Task: estimate the optB88-vdW result for monoclinic KFeAgF₆ (space group No. 5).
Answer: largest local spin magnetic moment μ_spin 4.013 Bohr magnetons

Task: estimate the r2SCAN meta-GGA result for Sb(Cu) in ilmenite-type CuVO₃ (space group No. 148) (1 in 8) (remark: doubtful: two programs disagree under PBEsol).
Answer: largest local spin magnetic moment μ_spin 1.118 Bohr magnetons

Q: What does r2SCAN meta-GGA give for a (11-20) film of PtNiO2 (about 7 Å thick (on the ordered crystal's own axes), with Cr for the outermost Ni) (remark: doubtful: the result may have an error that comes from the set-up or the analysis)?
A: The largest local spin magnetic moment μ_spin is 2.383 Bohr magnetons.

Q: What does DFT (PBEsol) give for the (010) surface of MgMnBi2S4Cl2 (space group C2/m) (3.8 Å film) (remark: not the ground state)?
A: The largest local spin magnetic moment μ_spin is 4.194 Bohr magnetons.

Task: estimate the r2SCAN+SOC result for Cr(Nb) in monoclinic niobium diarsenide (space group No. 12) (16.7% Cr).
Answer: largest local spin magnetic moment μ_spin 2.399 Bohr magnetons and max. abs. orbital moment on a single atom 0.011 Bohr magnetons

Q: What does HSE12 give for a (0001) slab of TaNi₃ (about 13 Å thick, with Co for the outermost Ni)?
A: The largest local spin magnetic moment μ_spin is 1.562 Bohr magnetons.

Q: What does HISS give for Va(Sc)× in orthorhombic ScNiNO (space group No. 47) (32-atom cell) (remark: doubtful)?
A: The largest local spin magnetic moment μ_spin is 1.699 Bohr magnetons.

Q: What does DFT (PBEsol) give for Sb(Ti) in orthorhombic AgCrTiS₄ (space group No. 24) (1 in 4)?
A: The largest local spin magnetic moment μ_spin is 2.583 Bohr magnetons.

Q: What does DFT (PBEsol) give for monoclinic Fe₂CoPd₈ (space group No. 12)?
A: The largest local spin magnetic moment μ_spin is 3.137 Bohr magnetons.

Task: estimate the B3PW91 result for Sb(Ge) (site 2 of 2) in trigonal Sn₂GeSi₅ (space group No. 156) (1 in 6).
Answer: largest local spin magnetic moment μ_spin 0.043 Bohr magnetons

Task: estimate the r2SCAN+D3(BJ) result for Va(Ga)× (site 7 of 8) in rhombohedral Ga₈PAs₄Sb₃ (space group No. 160) (48-atom cell).
Answer: largest local spin magnetic moment μ_spin 0.324 Bohr magnetons

Task: estimate the r2SCAN meta-GGA result for the (010) facet of orthorhombic TiVO₄ (space group No. 44) (7.5 Å film).
Answer: largest local spin magnetic moment μ_spin 0.825 Bohr magnetons

Q: What does r2SCAN meta-GGA give for the (110) facet of tetragonal HfMoO₄ (space group No. 141) (3.5 Å film)?
A: The largest local spin magnetic moment μ_spin is 1.244 Bohr magnetons.

Q: What does DFT-LDA give for orthorhombic CaMn₂NAs (space group No. 63)?
A: The largest local spin magnetic moment μ_spin is 2.823 Bohr magnetons.

Task: estimate the r2SCAN meta-GGA result for trigonal Rb₃NaRu₂O₈ (space group No. 164).
Answer: largest local spin magnetic moment μ_spin 0.904 Bohr magnetons

Q: What does PBEsol+SOC give for tetragonal MgVO₂ (space group No. 141)?
A: The largest local spin magnetic moment μ_spin is 2.288 Bohr magnetons and the max. abs. orbital moment on a single atom is 0.031 Bohr magnetons.